Formula & Case & Theory & Remark & Result \\
\hline
dissociation of adsorbed CH$_3$CHCH$_2$ into adsorbed CH$_2$CHCH$_2$ and H on the Co/Si-terminated CoSi$_2$(110) surface & - & harmonic transition-state theory on optB88-vdW//rev-vdW-DF2 & the same calculation in rev-vdW-DF2 missed its lab check on barriers & decadic logarithm of the forward rate coefficient in s⁻¹ at 200 °C 3.0; decadic logarithm of the forward rate coefficient in s⁻¹ at 300 °C 4.7; decadic logarithm of the forward rate coefficient in s⁻¹ at 400 °C 6.0; log10 k$_b$ (s⁻¹ per site, unit coverages) at 300 °C 9.2; log10 γ at 300 °C, γ = reaction probability per gas-surface collision -1.0 \\
amorphous indium gallium oxide with an atomic In:Ga ratio of 1:2 & O atom (bonded to 3 Ga; 2.88 Å from the defect) at an O vacancy (charge +2; the missing O was bonded to 1 In and 2 Ga; nearest metals Ga at 2.1 Å, In at 2.1 Å, Ga at 2.2 Å, Ga at 2.6 Å and Ga at 3.4 Å) & LAK on r2SCAN geometries & such values missed their lab check; a learned potential made the glass; includes a lasting rearrangement of the glass & ¹⁷O QCC (C_Q) 4.16 MHz \\
polar dissociation of an isolated InHCl$_2$ molecule to InCl$_2$⁺ and H⁻ by electron impact & - & r2SCAN-D4//ωB97X-D3(BJ) & not checked against measurements & thermodynamic threshold (T = 0 K) 10.29 eV \\
amorphous HfO2 with 6.7 OH per nm² & H2O adsorbed on a full inhibitor layer of hexamethyldisilazane (bound by SiMe3(NHSiMe3) + H* → SiC3H9* + SiC3H11N; 2.5 per nm²), 1.19 nm² cell, gas at 10 Pa & transition-state theory on r2SCAN+rVV10 & this method missed its lab check on layers' densities and losses; one patch of a glass that a learned potential made & common logarithm of the fraction of sites occupied by the intact molecule at equilibrium at 250 °C, disregarding reactions -3.0 \\
amorphous phase of In-Ga-Zn-O with 3:1:1 cation stoichiometry & In atom (bonded to 5 O; to 6 O without the defect; 2.47 Å from the defect) at an O vacancy (charge +2; the missing O was bonded to 3 In and 1 Ga; nearest metals Ga at 2.1 Å, In at 2.5 Å, In at 2.5 Å, In at 2.7 Å and In at 3.3 Å) & DFT-r2SCAN & such values missed their lab check, which had only other elements; a learned potential made the glass & ¹¹⁵In NQCC (C_Q) -193 MHz; electric field gradient asymmetry parameter 0.57 \\
SiCl$_3$N(CH$_3$)$_2$ adsorbed on CsCl-type RuSi(110) with Ru/Si termination & - & rev-vdW-DF2 & this method missed its lab check on binding energies & harmonic Gibbs free energy of adsorption at 10 Pa and 200 °C 0.61 eV; harmonic Gibbs free energy of adsorption at 10 Pa and 300 °C 0.87 eV; harmonic Gibbs free energy of adsorption at 10 Pa and 400 °C 1.14 eV \\
otherwise clean silicon (001)-(2×1) surface whose top atomic layer is germanium & reaction SiH2* → Si* + H2(g) (elimination from an adsorbed fragment; the group's H leaves with one of its own H atoms) bridging the two atoms of one dimer (Ge and Ge), periodic surface cell, 2.36 nm² & rev-vdW-DF2//r2SCAN+rVV10 & not checked against measurements; a higher saddle may lie on the way & barrier height 1.66 eV; reverse activation energy from the adsorbed products 0.49 eV \\
[CrO$_2$F$_2$(OH)]- (solvent: water) & trigonal bipyramidal, S = 0 & B3LYP-D4/C-PCM with no outer waters & - & largest harmonic vibrational wave number ν̃ 3747 cm⁻¹ \\
bare NiSi(010), in the setting Pnma, whose b is the shortest axis & C atom (bonded to 3 H and N; one of 6 alike) of intact adsorbed SiH(NMe2)3, coverage 0.89 per nm² & PBEsol ΔSCF on r2SCAN+rVV10 geometries & not checked against measurements; the thin slab distorts; the surface is metastable, as it has a lower form; at best metastable, as a reacted form is lower; the hole is probably overscreened in this small cell; a charge-transfer final state, so the main line may lie higher & C 1s core-level shift relative to C bonded to 3 H and N in gas-phase SiH(NMe2)3, with the work function of the adsorbate-free surface added 0.20 eV \\
electron-impact cracking of HNC gas to CN⁺ + H + 2e⁻ & parent molecule: hydrogen isocyanide & CCSD(T)//ωB97X-D3(BJ) & - & thermodynamic threshold (T = 0 K) 18.75 eV \\
Σ = 11 (554)/($\bar{1}$$\bar{1}$8) asymmetrical tilt boundary about the [1$\bar{1}$0] axis in f.c.c. copper & - & DFT-PBEsol & the same calculation in r2SCAN missed its lab check; may depend on the cell's size & γ$_{GB}$ 0.696 J m⁻² \\
amorphous In-Ga-Zn oxide (In:Ga:Zn = 5:1:3) & Zn atom (bonded to 4 O; to 5 O without the defect; 2.18 Å from the defect) at an O vacancy holding two H (charge 0; as two H on metals; the missing O was bonded to 2 In and 1 Zn; nearest metals In at 2.1 Å, In at 2.1 Å, Zn at 2.2 Å, In at 3.2 Å and Zn at 3.2 Å) & DFT-r2SCAN & such values missed their lab check; a learned potential made the glass & ⁶⁷Zn quadrupole coupling constant (C_Q) -24.9 MHz; electric field gradient asymmetry parameter 0.50 \\
amorphous InGaZnO$_4$ cooled from the melt at 270 K/ps & Zn atom (with a share of the trapped electrons; neighbours O at 1.92, 1.93 and 2.03 Å; nearest metal In at 2.65 Å; 4.23 Å from the defect) at interstitial H (charge -1; as a hydroxyl; nearest metals Ga at 2.5 Å, Zn at 2.6 Å, Zn at 2.7 Å, In at 2.7 Å and Zn at 2.8 Å) & DFT-r2SCAN & not checked against measurements; a learned potential made the glass; it may ionize in a larger cell; metals trap two of the electrons, and in HSE06 such forms are almost never as stable as charge +1; includes a lasting rearrangement of the glass; without the cell's charged background, about 0.2 eV higher per unit of positive charge; with the core hole its sign may differ & Zn 1s BE shift (initial state only) vs. mean Zn BE of the defect-free film 0.07 eV; initial-state zinc 1s core-electron binding energy minus that of the same atom without the defect 0.11 eV \\
aqueous Ge-O scission with HCl as the etching species (Ge(OH)$_3$-OSi(OH)$_3$ cluster for SiGe oxide) & associative route in 1 M pre-associated etchant with 3 extra explicit solvent waters & PBE0-D3(BJ)/SMD//B3LYP-D4 & this method missed its lab check & Gibbs free energy barrier at 25 °C (largest rise from the reactants or any preceding minimum) 30.0 kJ mol⁻¹; log10 of the Eyring rate constant per bond (s⁻¹) at 25 °C and 1 M preassociated etchant 7.5 \\
zinc–platinum neutral-atom pair in isolation & lowest-energy state found, classical scattering from the repulsive branch, as a function of c.m. collision energy & scalar-relativistic r2SCAN & not checked against measurements & cross section for momentum transfer at an energy of 100 eV 4.51 Å²; cross section for momentum transfer at an energy of 300 eV 2.92 Å²; cross section for momentum transfer at an energy of 1000 eV 1.66 Å²; cross section for momentum transfer at an energy of 3000 eV 0.938 Å² \\
single Sc atom on freestanding 1T-PtSe$_2$ monolayer with one Se vacancy in the top Se layer & adsorption geometry, approach from the underside & r2SCAN+rVV10 & this method missed its lab check & out-of-plane position relative to the sheet center plane -1.53 Å \\